Simulation summary

When tetragonal KBa₄As₃O (I4/mcm, #140) is calculated with r2SCAN+rVV10 shifted to the HSE06 gap, the calculated onset energy in excess of the band gap Eg is 0.21 eV, the photon energy hν at the 10 per micron onset of direct absorption is 2.66 eV, the optical absorption coefficient for vertical transitions at a wavelength of 589 nm is 1.0 per μm and the ideal solar conversion efficiency of a 0.5 micron thick PV cell without phonon-assisted absorption is 18.1 %. When SrCuSbOSe2 (P21/m) is calculated with r2SCAN shifted to the HSE06 gap, the calculated onset energy in excess of the band gap Eg is 0.15 eV, the photon energy hν at the 10 per micron onset of direct absorption is 2.25 eV and the ideal solar conversion efficiency of a 0.5 micron thick PV cell without phonon-assisted absorption is 20.4 %. We ran r2SCAN shifted to the HSE06 gap on hexagonal SrGaAsO (P6₃mc, #186) and found that its calculated onset energy in excess of the band gap Eg is 0.01 eV, its photon energy hν at the 10 per micron onset of direct absorption is 2.40 eV, its optical absorption coefficient for vertical transitions at a wavelength of 589 nm is 0.00 per μm and its ideal solar conversion efficiency of a 0.5 micron thick PV cell without phonon-assisted absorption is 19.0 %. We ran r2SCAN shifted to the HSE06 gap on tetragonal CuAsO₄ (I4₁md, #109) and found that its calculated onset energy in excess of the band gap Eg is 0.21 eV, its photon energy hν at the 10 per micron onset of direct absorption is 2.05 eV and its ideal solar conversion efficiency of a 0.5 micron thick PV cell without phonon-assisted absorption is 19.3 %.